Crystal & Symmetry & Case & Functional & min. optical phonon freq. at Γ (imag. as negative) [cm⁻¹] \\
\hline
LiPt₅ & C2/m & - & MACE-MPA-0 (machine-learned potential) & 61.38 \\
Al₂Ga₃As₄Sb & R3m & - & GFN1-xTB (tight binding) & 22.29 \\
Pd₃Na₂O₄ & Immm & uniaxial [001] strain of -1% & MACE-MPA-0 (machine-learned potential) & 77.61 \\
GaHg₃La₄ & R3̄m & - & PET-OMAD-S (machine-learned potential) & 30.15 \\